Calculated properties

Crystal; Symmetry; System; Method; Remark; ω_max(Γ) [1/cm]
B2 NiAl; Pm-3m; +1% uniaxial strain along [110]; EAM (force field); without LO-TO splitting; 326
monoclinic CuO6Pb4Zn; #12; -; DFT-PBEsol; without LO-TO splitting; 538
hexagonal GeHf2N; #194; biaxial ε∥ = +1.2%, (0001) plane; DFT-PBEsol; without LO-TO splitting; 532
trigonal CNb2; #164; biaxial ε∥ = +1.6%, (10-10) plane; SevenNet-0 (machine-learned potential); without LO-TO splitting; 528
tetragonal CuMgZr4; #123; -; DFT-PBEsol; without LO-TO splitting; 226
triclinic ordered CuIn0.5Al0.5TeSe; #1; -; DFT-HSE06; without LO-TO splitting; 340
BeGaAlSe4; I-4; -; DFT-HSE06; without LO-TO splitting; 491
tetragonal AgBaLaO4; #107; -; DFT-PBEsol; without LO-TO splitting; 651
tetragonal Cu2GeMgTe4; #121; -; PET-OMat-S+D3(BJ) (machine-learned potential); without LO-TO splitting; 271
Ca3MgCu2; P4/mmm; -1% biaxial strain in the (100) plane; PET-OMat-S (machine-learned potential); without LO-TO splitting; 202
tetragonal As2In3Sb; #119; -; DFT-PBEsol; without LO-TO splitting; 203
hexagonal As2AuBa2Li; #187; biaxial ε∥ = -1%, (10-10) plane; PET-OMat-S (machine-learned potential); without LO-TO splitting; 340
CsCl-type LaCd; Pm-3m; -; optB88-vdW; without LO-TO splitting; 100
orthorhombic ordered RbCuS0.5Se0.5; #38; same cell size and shape as Cs2Cu2SSe; DFT-PBEsol; without LO-TO splitting; 402
monoclinic BaCu2Se2SiTe2; #5; -; DFT-PBEsol; without LO-TO splitting; 388
monoclinic ordered AgScS1.5Se0.5; #5; biaxial ε∥ = -2%, (001) plane; DFT-PBEsol; without LO-TO splitting; 356